DFT results

Compound  System  Functional  Remark  log10 of the ratio of the uptake rate on Co(0001) to that on SiO<sub>2</sub> at 150 °C  log10 of the ratio of the uptake rate on Co(0001) to that on SiO<sub>2</sub> at 250 °C  log10 of the ratio of the uptake rate on Co(0001) to that on SiO<sub>2</sub> at 350 °C
clean Co(0001) vs. amorphous SiO<sub>2</sub> with 4.1 OH/nm²  initial uptake of isopropoxodimethylaluminium with no inhibitor, precursor gas at 10 Pa  transition-state theory on rev-vdW-DF2//r2SCAN+rVV10 (no better than guessing on published processes)  this method missed its lab check on sticking probabilities; first steps on ideal surfaces, not a film's selectivity; one patch of a glass that a learned potential made; the reference surface relaxed to a lower form; the slab has a lower form; this approach missed its lab check on selectivity; uptake on SiO2 may be too high  0.0  0.0  0.0